DFT results

| Compound | System | Functional | Remark | ¹⁷O C_Q [MHz] |
|---|---|---|---|---|
| amorphous oxide with a metal composition of In:Ga:Zn = 2:1:3 | O atom (bonded to 1 In and 4 Zn; to 1 In and 3 Zn without the defect; 3.33 Å from the defect) at interstitial H (charge -1; as a hydroxyl; nearest metals In at 2.3 Å, In at 2.5 Å, Zn at 2.5 Å, Zn at 2.6 Å and Zn at 2.7 Å) | LAK on r2SCAN geometries | such values missed their lab check; a learned potential made the glass; metals trap two of the electrons, and in HSE06 such forms are almost never as stable as charge +1 | -1.99 |